DFT results

Crystal & Symmetry & Case & Functional & Result \\
\hline
Cs$_2$PbBr$_4$ & C2/m & (010) in-plane biaxial strain of -1% & HSE06 & calculated lowest direct bandgap 3.869 eV \\
Cs2PbCl2At2 & I4/mmm & -2% uniaxial strain along [110] & B3LYP & calculated band gap 3.4 eV \\